DFT results

Compound  Case  Functional  Remark  Conduction band minimum below the vacuum level [eV]
GaSbSe₂Te  atomically thin sheet  PBEsol  doubtful  4.36